{"formula": "Sr2GaSbP", "sg": "P21/m", "xc": "r²SCAN+rVV10", "Ga-site Vzz [×10²¹ V/m²]": -5.96, "ηQ(Ga)": 0.04, "abs(CQ) for Ga [MHz]": 24.6, "position of the highest-frequency peak in the gallium NQR spectrum [MHz]": 12.3, "Sb-site Vzz [×10²¹ V/m²]": -15.7, "ηQ(Sb)": 0.88}
{"formula": "C13H15FO2", "sg": "#2", "xc": "r²SCAN+rVV10", "average atomic basin volume of carbon from Bader analysis [Å³]": 8.6, "average atomic basin volume of hydrogen from Bader analysis [Å³]": 6.7, "average atomic basin volume of oxygen from Bader analysis [Å³]": 14.4, "average atomic basin volume of fluorine from Bader analysis [Å³]": 16.4}
{"formula": "Ba3O6As", "sg": "#36", "xc": "r²SCAN shifted to the HSE06 gap", "long-wavelength limit of the optical refractive index n∞": 2.09, "electronic contribution to the dielectric constant": 4.36, "birefringence Δn at long wavelengths": 0.857, "double refraction for 589 nm light": 1.012, "E_onset (direct absorption, α = 1/μm) [eV]": 1.22, "calculated absorption edge offset above Eg [eV]": 0.07}
{"formula": "MoErO4F", "sg": "#14", "xc": "r²SCAN shifted to the HSE06 gap", "n (λ = 589 nm, E at 26° to c)": 1.96, "real part of the refractive index at 589 nm with the electric field 49° off the a axis": 2.02, "n (E ∥ b, λ = 589 nm)": 2.04}
{"formula": "TiNpS3", "sg": "#62", "xc": "r²SCAN", "average atomic basin volume of neptunium from Bader analysis [Å³]": 19.7, "average atomic basin volume of titanium from Bader analysis [Å³]": 9.4, "average atomic basin volume of sulfur from Bader analysis [Å³]": 22.5}
{"formula": "U2I6Br", "sg": "P1", "xc": "HSE06", "maximum absolute site-projected moment within U spheres [μ_B]": 2.50}
{"formula": "Bi2SnGa", "sg": "#123", "xc": "r²SCAN+rVV10", "density of states at the Fermi level with spin-orbit coupling [per eV per atom]": 0.63}
{"formula": "CdAg6Te4", "sg": "#121", "xc": "r²SCAN+rVV10", "density of states at the Fermi level with spin-orbit coupling [per eV per atom]": 0.003}